According to RPBE, Cl at the asymmetric 52.2° grain boundary (3 -4 0)/(2 -11 10) (Σ75) in bcc Mo (lowest arrangement found, 5.37 solute atoms per nm²) (remark: not checked against measurements; the solute changed the boundary's structure; a lower structure may exist) has an E_seg relative to the most stable site in bulk Mo, averaged per solute atom (negative if bound) of -3.51 eV.